DFT results

| formula | case | theory | DOS near EF (about ±0.4 eV) [states/eV per atom] |
|---|---|---|---|
| alpha-Hf | neutral single vacancy, 36-atom host supercell | r2SCAN | 0.809 |